| formula | case | functional | remark | result |
|---|---|---|---|---|
| clean Mo(110) | reaction Mo(C6H6)2 → C12H11Mo* + H* (by C-H scission), 10 Pa gas pressure, 1.12 nm² cell | transition-state theory on rev-vdW-DF2//r2SCAN+rVV10 | this method missed its lab check on sticking probabilities; crowded by its periodic images; the adsorbed molecule has a nearly broken bond | Arrhenius activation energy of the reaction from the adsorbed state (250 °C) 1.01 eV; log10 of the rate constant of the reaction from the adsorbed state in s⁻¹ (250 °C) 3.5 |
| one niobium atom replacing silicon in the outermost plane of the silicon-terminated (111) face of TiSi₂ in the C54 structure | axis convention a < b < c, Nb relaxes away from the substitutional site | rev-vdW-DF2 | this method missed its lab check on pure metals; the clean surface is partly reconstructed | substitution energy (Nb taken from solid Nb, Si returned to solid Si) 1.48 eV; segregation energy (from the like site 4.4 Å deep, negative if this site is favored) 0.02 eV |